BCAO (R-3), for T = 300 K
functional: r2SCAN+U
κL along a in a single 100 nm grain: 3.0 W m⁻¹ K⁻¹
κL along b in a single 100 nm grain: 3.0 W m⁻¹ K⁻¹
c-axis lattice thermal conductivity of a single 100 nm grain: 1.3 W m⁻¹ K⁻¹

SnP2Se3S3 (R3), for T = 600 K
functional: r2SCAN+rVV10
κL along a in a single 100 nm grain: 1.5 W m⁻¹ K⁻¹
κL along b in a single 100 nm grain: 1.5 W m⁻¹ K⁻¹
c-axis lattice thermal conductivity of a single 100 nm grain: 0.45 W m⁻¹ K⁻¹

GdV(PO4)2 (C2), at 600 K
functional: r2SCAN+U
κL along a in a single 100 nm grain: 1.5 W m⁻¹ K⁻¹
κL along b in a single 100 nm grain: 2.2 W m⁻¹ K⁻¹
c-axis lattice thermal conductivity of a single 100 nm grain: 1.5 W m⁻¹ K⁻¹

SrVO6P (P21/c), for T = 600 K
functional: r2SCAN
κL along a in a single 100 nm grain: 1.0 W m⁻¹ K⁻¹
κL along b in a single 100 nm grain: 1.4 W m⁻¹ K⁻¹
c-axis lattice thermal conductivity of a single 100 nm grain: 1.4 W m⁻¹ K⁻¹

Mg5Si2O8F2 (P21/c), at 300 K
functional: r2SCAN
κL along a in a single 100 nm grain: 5.7 W m⁻¹ K⁻¹
κL along b in a single 100 nm grain: 7.5 W m⁻¹ K⁻¹
c-axis lattice thermal conductivity of a single 100 nm grain: 5.5 W m⁻¹ K⁻¹

CrSnO4B (Pnma), for T = 600 K
functional: r2SCAN+U
κL along a in a single 100 nm grain: 2.5 W m⁻¹ K⁻¹
κL along b in a single 100 nm grain: 3.9 W m⁻¹ K⁻¹
c-axis lattice thermal conductivity of a single 100 nm grain: 2.7 W m⁻¹ K⁻¹

lutetium tungsten oxide (Lu6WO12) (R-3), for T = 600 K
functional: r2SCAN
κL along a in a single 100 nm grain: 1.7 W m⁻¹ K⁻¹
κL along b in a single 100 nm grain: 1.7 W m⁻¹ K⁻¹
c-axis lattice thermal conductivity of a single 100 nm grain: 2.1 W m⁻¹ K⁻¹

AgLaBaSe2S (Cmcm), for T = 600 K
functional: r2SCAN+rVV10
κL along a in a single 100 nm grain: 1.1 W m⁻¹ K⁻¹
κL along b in a single 100 nm grain: 0.54 W m⁻¹ K⁻¹
c-axis lattice thermal conductivity of a single 100 nm grain: 0.83 W m⁻¹ K⁻¹